[PET-OMat-S (machine-learned potential)] SnSi5C3Ge3 in Pm: lowest zone-center optical phonon frequency (negative if imaginary) = 41.93 cm-1